| compound | symmetry | system | theory | remark | surface energy [J/m2] | observed |
|---|---|---|---|---|---|---|
| (10-10) Cs2ThI6 surface | P-3m1 | slab thickness = 21.7 Å | HSE06 hybrid DFT | - | 0.05 | - |
| (100) YAuO surface | P4/nmm | slab thickness = 3.8 Å | r2SCAN+rVV10 | - | 1.10 | - |
| (100) LaRuNiAs2 surface | P4/nmm | slab thickness = 4.2 Å | BEEF-vdW | doubtful: it includes the strain energy of another functional's geometry | 1.15 | - |
| (110) SrNi2In2 surface | C2/m | slab thickness = 11.4 Å | r2SCAN meta-GGA | - | 0.99 | - |
| (110) Mg4La5Al surface | P4/mmm | slab thickness = 8.2 Å | HSE06 hybrid DFT | doubtful: it includes the strain energy of another functional's geometry | 0.82 | - |
| (100) LiMgBN2 surface | I-4m2 | slab thickness = 11.3 Å | r2SCAN meta-GGA | - | 0.78 | - |
| Pt5Au | P4/mmm | (110) surface, 9.9 Å film | r2SCAN meta-GGA | - | 1.87 | - |
| CuInSn | F-43m | (110) surface, 17.8 Å film | PET-OMAD-S (machine-learned potential) | - | 0.67 | - |
| (010) CaBi2O4 surface | Fdd2 | slab thickness = 14.9 Å | SOGGA | doubtful: it includes the strain energy of another functional's geometry | 0.53 | - |
| (110) Y5GaAl4 surface | P4/mmm | slab thickness = 10.1 Å | r2SCAN meta-GGA | - | 1.12 | - |
| (110) Heusler VCo2Ga surface | - | slab thickness = 4.0 Å | DFT-LDA | doubtful: it includes the strain energy of another functional's geometry | 2.50 | - |
| (110) ScTa4Fe5 surface | P4/mmm | slab thickness = 8.6 Å | HISS | doubtful: it includes the strain energy of another functional's geometry | 2.32 | - |
| (110) CrIr2Zn surface | P4/mmm | slab thickness = 5.8 Å | PET-OMat-S (machine-learned potential) | - | 2.44 | - |
| (100) Sr2HfS4 surface | Pbam | slab thickness = 10.9 Å | r2SCAN meta-GGA | - | 0.91 | - |
| (001) Ca2MgO3 surface | Immm | slab thickness = 19.5 Å | DFT (PBEsol) | - | 1.50 | - |
| (10-11) PtAg surface | P-3m1 | slab thickness = 9.3 Å | EAM (force field) | - | 1.69 | - |
| AgCrTe2 | R-3m | (11-20) surface, 7.9 Å film | r2SCAN+rVV10 | - | 0.55 | - |
| (001) RbReO4 surface | I4_1/a | slab thickness = 16.2 Å | HSE06 hybrid DFT | - | 0.13 | - |
| CoNi2Cu | I4/mmm | (100) surface, 3.5 Å film | DFT-LDA | - | 2.89 | - |
| (110) HfNbIn surface | I4mm | slab thickness = 12.5 Å | HSE06 hybrid DFT | doubtful: it includes the strain energy of another functional's geometry | 1.88 | - |
| (010) Al2O3 surface | C2/c | slab thickness = 8.6 Å | rigid-ion Morse (force field) | - | 2.31 | Al2O3 (phase not stated): mean surface energy 0.905 J/m² (face) |
| (100) Cs2NiCl5 surface | I4mm | slab thickness = 18.0 Å | vdW-DF2 | doubtful: it includes the strain energy of another functional's geometry | 0.20 | - |
| (110) NbWMo2 surface | F-43m | slab thickness = 9.0 Å | r2SCAN+SOC | - | 3.01 | - |
| Mg4Pt2Ag | R-3m | (0001) surface, 14.2 Å film | DFT (PBEsol) | - | 0.98 | - |